Calculated properties

We ran binary-encounter-Bethe (BEB) theory on Hartree-Fock orbitals with an ωB97M-V threshold on gaseous Mg(O2CH)2 (name: bis(formato)magnesium) (remark: this method missed its lab check) and found that its peak total electron-impact ionization cross section is 10.3 Å². We ran LC-ωPBE-D3(BJ)/SMD//B3LYP-D4 with no outer waters on the aqueous conversion of [Cu(C6H18N4)]⁺ (roughly tetrahedral, singlet, ligand bound by 4 amine N) to [Cu(C6H18N4)(H2O)]⁺ (tetrahedral, singlet, ligand bound by 3 amine N) (balanced by liquid water; ligand, in any protonation state: triethylenetetramine) (remark: not checked against measurements) and found that its standard Gibbs energy change at 25 °C is 39.0 kJ/mol. We ran r2SCAN+rVV10 on Cd-alloyed BaTiO<sub>3</sub> perovskite with 1 Cd on the Ba sublattice per 8 formula units (stress-free, space group Cm, pseudocubic axes a ≤ b ≤ c) (remark: not checked against measurements; functionals give different space groups) and found that its lattice constant a is 3.950 Å, its lattice constant b is 3.950 Å, its lattice constant c is 4.076 Å, its volume per formula unit is 63.58 Å³, its mean bond angle at the anions that join octahedra is 171.9 degrees and its largest deviation of a cell angle from 90° is 0.2 degrees. When Al/Rh(111) (single adatom, 1.5% biaxial compression) is calculated with RPBE (remark: the same calculation in r2SCAN+rVV10 missed its lab check on metal adatoms), the adsorption energy from the free atom (negative if bound) is -3.880 eV. When Li on In's site in In3AlAs4 (P-43m) (an ordered alloy) is calculated with r2SCAN+rVV10 with HSE06 band edges (remark: spin-orbit coupling matters here, and is left out; may be too deep; only probably shallow), the transition level above valence band (0/-1) is 0.04 eV and the transition level below conduction band (0/-1) is 0.99 eV. When a C atom (in C10H14IrO4; bonded to 3 H and C; one of 4 alike) of the adsorbed product of the step O-H* + Ir(acac)3 → O-Ir(acac)2* + Hacac on hydroxylated m-HfO<sub>2</sub>(-111) with terminal and bridging OH coverages of 2.3 and 2.3 nm⁻² (surface concentration Γ = 0.76 nm⁻²) is calculated with PBEsol ΔSCF on r2SCAN+rVV10 geometries (remark: not checked against measurements; the product may have lower forms), the core-level C 1s binding-energy shift (relative to C bonded to 3 H and C in gaseous Ir(acac)3) is -0.28 eV. When Ta(NMe2)5 adsorbed on bare NiSi(010), in the setting Pnma, whose b is the shortest axis (molecular adsorption, coverage 0.44 nm⁻²) is calculated with rev-vdW-DF2 (remark: not checked against measurements; the thin slab distorts; the surface is metastable, as it has a lower form; at best metastable, as a reacted form is lower in r2SCAN+rVV10), the adsorption energy (negative if bound) is -1.22 eV. When an O atom (neighbours In at 2.08 Å (which has 5 O), In at 2.17 Å (5 O), In at 2.18 Å (5 O), In at 2.32 Å (6 O)) in amorphous In-Ga-Zn-O (In:Ga:Zn = 5:1:6) (pristine structure from quench run 6) is calculated with r²SCAN (remark: not checked against measurements; a learned potential made the glass), the initial-state O 1s binding-energy shift (relative to its element's mean in the defect-free film) is 0.42 eV. We ran r2SCAN+rVV10 on Sr/Ge co-doped zinc-blende AlN (16.7% Sr and 16.7% Ge, as fractions of cation sites) (σ = 0, single SQS configuration, Al<sub>32</sub>Sr<sub>8</sub>Ge<sub>8</sub>N<sub>48</sub>) and found that its mean Bader charge of Al is 2.48 e, its mean Bader charge of Ge is 1.98 e, its mean Bader charge of Sr is 1.42 e and its mean Bader charge of N is -2.22 e. We ran HSE06 on O interstitial near the Ge(001) interface with GeO<sub>2</sub> (interface 1, 0.6 Å deep in a-GeO<sub>2</sub>, charge 0 with 2 Ge neighbours, charge -2 with 2 Ge neighbours, Fermi energy at the germanium valence-band top, O<sub>2</sub>-molecule reservoir) (remark: one site in one model; the defect moves or rebonds away from this site; not checked against measurements) and found that its formation energy (charge 0) is -2.30 eV. We ran HSE06 on r2SCAN+rVV10 geometries on polar orthorhombic (Pca21) Hf<sub>0.5</sub>Zr<sub>0.5</sub>O<sub>2</sub> with Mg on 3.12% of the cation sites and W on 3.12% of the cation sites (zero external stress, single Hf<sub>15</sub>Zr<sub>15</sub>MgWO<sub>64</sub> SQS cell, concerted ferroelectric switching by O migration across the cation layers via Pbcm) and found that its calculated band gap (at the transition state) is 3.73 eV. We ran B3LYP-D4/C-PCM on Mo–O bond cleavage in MoO<sub>2</sub>(OH)-OMoO<sub>2</sub>OH (a cluster model of MoO<sub>3</sub>) by H<sub>3</sub>PO<sub>4</sub> in aqueous solution (4 additional explicit water molecules, 1 M etchant, pathway in which the metal first binds the incoming group) (remark: this method missed its lab check; the metal has fewer neighbors than in many solids, so may react far more easily than its film; the metal may hold too few waters; ωB97M-V's barriers on metals are below measured ones; forms with a further bridge, which can be much lower, were left out) and found that its Gibbs energy rise at 25 °C (between the two points that set ωB97M-V's barrier) is 46.0 kJ/mol. We ran LAK on r2SCAN geometries on a Ga atom (bonded to 4 O; 3.02 Å from the defect) at an O vacancy (charge +2; the missing O was bonded to 1 In and 2 Ga; nearest metals Ga at 2.1 Å, In at 2.3 Å, Ga at 2.4 Å, Ga at 3.0 Å and In at 3.5 Å) in amorphous In-Ga oxide (In:Ga = 1:1) (remark: such values missed their lab check; a learned potential made the glass) and found that its quadrupole coupling C_Q of ⁷¹Ga is 9.9 MHz. We ran r2SCAN ΔSCF on r2SCAN+rVV10 geometries on a Cl atom (in Cl4Ta; bonded to Ta) of the adsorbed product of the step TaCl5 → TaCl4* + Cl* on adsorbate-free Ru(0001) (surface concentration Γ = 0.99 nm⁻²) (remark: not checked against measurements; the product may have lower forms) and found that its core-level Cl 2p3/2 binding-energy shift (relative to Cl bonded to Ta in gaseous TaCl5, a mean over 5 such atoms, after adding the adsorbate-free surface's work function) is -2.43 eV, its initial-state part of the Cl 2p3/2 shift (relative to Cl bonded to Ta in gaseous TaCl5, a mean over 5 such atoms, after adding the adsorbate-free surface's work function) is -0.41 eV and its final-state (screening) part of the Cl 2p3/2 shift (relative to Cl bonded to Ta in gaseous TaCl5, a mean over 5 such atoms, after adding the adsorbate-free surface's work function) is -2.02 eV. We ran LAK on r2SCAN geometries on an O atom (bonded to 2 Ga and 1 Zn; 2.84 Å from the defect) at an O vacancy holding one H (charge +1; as H on metal; the missing O was bonded to 1 Ga and 2 Zn; nearest metals Zn at 2.0 Å, Ga at 2.1 Å, Zn at 2.3 Å, Ga at 2.9 Å and Ga at 3.2 Å) in a-GaZnO (Ga:Zn = 1:1) (remark: such values missed their lab check; a learned potential made the glass) and found that its quadrupole coupling C_Q of ¹⁷O is 3.96 MHz. When an O atom (bonded to 2 In and 2 Zn; 3.69 Å from the defect) at an O vacancy holding one H (charge -1; as H on metal; the missing O was bonded to 1 In and 3 Zn; nearest metals In at 1.7 Å, Zn at 1.9 Å, Zn at 2.0 Å, Zn at 2.2 Å and Zn at 3.1 Å) in a-InZnO (In:Zn = 1:3) is calculated with LAK on r2SCAN geometries (remark: such values missed their lab check; a learned potential made the glass; it may ionize in a larger cell; metals trap two of the electrons, and in HSE06 such forms are almost never as stable as charge +1), the quadrupole coupling C_Q of ¹⁷O is 2.75 MHz.